Within r2SCAN+SOC, Ag3Cu3Sn2 (Pm) is found to have an average DOS within approximately ±0.4 eV of the Fermi level of 0.234 states/eV per atom. Within SevenNet-0 (machine-learned potential), InScZnO4 (R3m) is found to have a G_VRH of 48.39 GPa, a modulus of elasticity (Hill average) of 130.8 GPa, an elastic modulus C11 of 235.5 GPa, an elastic modulus C12 of 148.2 GPa, an elastic modulus C13 of 91.92 GPa and an elastic modulus C33 of 202.3 GPa. Within PBEsol+D3, SnSi5C6 (C2) is found to have a theoretical largest gap near E_F of 1.306 eV and a theoretical HOMO-LUMO gap of 1.306 eV. Within r2SCAN meta-GGA, SnSi2O6 (C222) is found to have a mass per unit volume of 3.091 g/cm3, a mean distance to the closest neighbouring atom of 1.646 angstrom, a length of lattice vector a of 5.188 angstrom, a unit cell dimension b of 9.555 angstrom, a lattice constant c of 5.870 angstrom and an average distance from Si to its 4 nearest neighbors of 1.611 angstrom. a (1 1 0)-oriented zircon-type HfSiO4 surface (thickness t = 7.0 Å) was studied in DFT-LDA, where its ionisation energy equals 8.14 eV. A nanosheet of ordered Bi2Te1.5Se1.5 was studied in GGA-PBE, where its electron affinity χ equals 4.77 eV. Within GGA-PBE, a neutral Co vacancy defect (VCo) in IrCo (R-3m) (in-plane biaxial strain of -1.5%, (0001) orientation (pseudocubic {111}), 32-atom simulation cell) (remark: not the ground state) is found to have an average outward relaxation of the first-neighbor shell around the defect of -0.009 angstrom and a greatest distance moved by any host atom of 0.018 angstrom. Within r2SCAN meta-GGA, a neutral native Al interstitial (Al(i)) in ordered Ga0.5Al0.5Bi (P3m1) (vs. pure elements, 36 atoms/cell) is found to have an E_form of 1.73 eV.